## GeO2 (germania) [R3, #146], gap: G0W0
the Bethe-Salpeter equation (on r2SCAN's bands) results
BSE-calculated electron–hole binding energy of the lowest-lying spin-singlet exciton: 1.279 eV
E(first bright exciton) − E(S_1): 0.000 meV
total oscillator strength of the first bright excitonic transition: 0.38 per nm³
polarization-maximized oscillator strength of the lowest bright excitonic transition: 0.6 per nm³
exciton singlet–triplet splitting: 380.1 meV

## CaSiN2 [Pna21], gap: G0W0
the Bethe-Salpeter equation (on r2SCAN's bands) results
BSE-calculated electron–hole binding energy of the lowest-lying spin-singlet exciton: 0.601 eV
E(first bright exciton) − E(S_1): 203 meV
splitting between the lowest singlet and the first non-dark singlet: 0.000 meV
total oscillator strength of the first bright excitonic transition: 0.30 per nm³
polarization-maximized oscillator strength of the lowest bright excitonic transition: 0.9 per nm³
exciton singlet–triplet splitting: 67.1 meV

## Y2O2(O2) [P21/c], gap: G0W0
the Bethe-Salpeter equation (on r2SCAN's bands) results
BSE-calculated electron–hole binding energy of the lowest-lying spin-singlet exciton: 1.977 eV
E(first bright exciton) − E(S_1): 20 meV
splitting between the lowest singlet and the first non-dark singlet: 0.000 meV
total oscillator strength of the first bright excitonic transition: 0.10 per nm³
polarization-maximized oscillator strength of the lowest bright excitonic transition: 0.3 per nm³
exciton singlet–triplet splitting: 1027.1 meV

## Na4KH4F [I4/m, #87]
the Bethe-Salpeter equation (on r2SCAN's bands) results
BSE-calculated electron–hole binding energy of the lowest-lying spin-singlet exciton: 1.422 eV
E(first bright exciton) − E(S_1): 0.000 meV
splitting between the lowest singlet and the first non-dark singlet: 0.000 meV
total oscillator strength of the first bright excitonic transition: 9.13 per nm³
polarization-maximized oscillator strength of the lowest bright excitonic transition: 27.4 per nm³
exciton singlet–triplet splitting: 580.5 meV

## NbO2Br (niobium dioxide bromide) [Ama2, #40]
the Bethe-Salpeter equation (on r2SCAN's bands) results
BSE-calculated electron–hole binding energy of the lowest-lying spin-singlet exciton: 0.327 eV
exciton singlet–triplet splitting: 15.1 meV

## vacancy-ordered double perovskite K2TiCl6 [Fm-3m], gap: G0W0
the Bethe-Salpeter equation (on r2SCAN's bands) results
BSE-calculated electron–hole binding energy of the lowest-lying spin-singlet exciton: 1.653 eV
splitting between the lowest singlet exciton and the first bright exciton: 444 meV
total oscillator strength of the first bright excitonic transition: 1.00 per nm³
polarization-maximized oscillator strength of the lowest bright excitonic transition: 1.0 per nm³
exciton singlet–triplet splitting: 162.4 meV

## Hg(NH2)Cl (mercuric amidochloride) [Pmma, #51]
the Bethe-Salpeter equation (on r2SCAN's bands) results
BSE-calculated electron–hole binding energy of the lowest-lying spin-singlet exciton: 0.491 eV
splitting between the lowest singlet and the first non-dark singlet: 389 meV

## PSBr [Ama2, #40]
the Bethe-Salpeter equation (on r2SCAN's bands) results
BSE-calculated electron–hole binding energy of the lowest-lying spin-singlet exciton: 0.547 eV
E(first bright exciton) − E(S_1): 0.000 meV
total oscillator strength of the first bright excitonic transition: 1.33 per nm³
polarization-maximized oscillator strength of the lowest bright excitonic transition: 4.0 per nm³
exciton singlet–triplet splitting: 419.9 meV